With HSE06, we obtain for a nitrogen dopant on an oxygen site (N_{O}) in β-Ga₂O₃ (C2/m) (on O bonded to 3 Ga at 1.87 Å on average, magnetization 1 μB per cell at charge +2 and 0 μB per cell at charge +1, not the lowest-energy form at charge +2) (remark: one charge would lose its carrier to a band; from an extrapolated curve; such barriers missed their lab check, and real ones can be far lower) a Marcus barrier height for electron trapping at the defect with charge +2 of 1.80 eV.
With r²SCAN, we obtain for substitutional F at the O site in amorphous InGaZnO₄ quenched at 3 K/ps (nearest neighbors of the original O atom: Zn (2.02 Å), In (2.07 Å), Zn (2.10 Å), In (2.12 Å), E_F = E_C, vs. ½F₂ and ½O₂) (remark: a learned potential made the glass; not checked against measurements; one site in one model) a defect formation energy E^f[X^q] for q = +1 of -1.20 eV.
With r²SCAN on r²SCAN+rVV10 geometries, we obtain for an O vacancy at the 180° domain wall on (100) in polar orthorhombic (Pca2₁) HfO₂ (tetragonal mode preserved across the wall, polar layers in registry, charge state 0, defect at (0.25, 0.25, 0.25) in the nonpolar parent cell, 4-fold coordinated O site, one defect per 51 Å² of wall, wall motion with O remaining inside its cation tetrahedron) (remark: not checked against measurements; the fixed cell favours places midway through a step; depends on the cell's width) an activation energy for the domain wall to step through the defect (easier direction) of 0.287 eV, an energy barrier for the domain wall to step through the defect in the harder direction of 0.323 eV, an overall barrier to wall passage through the defect, lower-barrier direction of 0.372 eV and a highest overall energy barrier for domain-wall motion past the defect in the harder direction of 0.411 eV.
With r²SCAN ΔSCF, we obtain for a tin dopant on a silicon site paired with an oxygen vacancy (Sn_{Si}–V_{O}) in α-quartz SiO₂ (charge +2, atom: Sn with 5 O at 1.88 to 2.44 Å, part of the defect) (remark: such values missed their lab check, which had only other elements) a final-state contribution to the Sn 3d core-level shift relative to Sn on the Si site in charge state 0 of -0.20 eV.